First-principles data

1. BaCaAsF [P4/nmm]: r2SCAN+rVV10 absolute value of the nuclear quadrupole coupling constant of calcium 0.014 MHz, highest ν_NQR(Ca) 0.003 MHz, principal EFG component Vzz at the As site 3.26 ×10²¹ V/m², EFG asymmetry parameter η at the As site 0.00, absolute value of the nuclear quadrupole coupling constant of arsenic 24.5 MHz, highest ν_NQR(As) 12.3 MHz
2. SrYScTe4 [P2/m]: r2SCAN+rVV10 elastic constant C44 22.3 GPa, elastic constant C55 26.8 GPa, elastic constant C66 27.8 GPa, elastic constant C15 -11.6 GPa, elastic constant C25 8.5 GPa, elastic constant C35 -1.4 GPa
3. Na2Sc2USe6 [C2/m]: HSE06 theoretical E_gap 2.30 eV
4. Y3In [Pm-3m]: r2SCAN Y–In nearest-neighbor distance 3.45 Å, smallest yttrium–yttrium separation d_min 3.45 Å
5. Sr2Pt4AlSi3 [P-4m2]: r2SCAN bulk modulus B 123 GPa
6. RaGa2O4 [P6322]: r2SCAN hull distance 8 meV atom⁻¹, cohesive energy 5.04 eV atom⁻¹, theoretical density 6.18 g/cm3, DFT+SOC formation energy -2.397 eV atom⁻¹
7. Cs2Ge4O7 [P-3m1]: r2SCAN shifted to the HSE06 gap photon energy at which the direct absorption coefficient reaches 1 μm⁻¹ 4.61 eV, theoretical E_onset − Eg 0.15 eV, photon energy at which the direct absorption coefficient reaches 10 μm⁻¹ 4.70 eV, α at 589 nm (direct transitions only) 0.00 per μm, limiting efficiency of a 0.5-micrometre-thick solar cell based on the direct absorption spectrum 0.0 %
8. LaPdAsO [P4/nmm]: r2SCAN bulk modulus B 90 GPa